DFT results

the abstraction reaction SiH3CH3 + Br → SiH2CH3 + HBr in the gas phase was studied in ωB97X-D3(BJ), where its new Br–H bond length in the second product equals 1.42 Å, its second-product Mayer bond order for the newly created Br–H bond equals 0.99 and its Hirshfeld (stockholder) charge on the second product's Br atom equals -0.10 e.
Within ωB97X-D3(BJ), gaseous HBr (name: hydrogen bromide) is found to have a Br–H interatomic distance of 1.417 Å.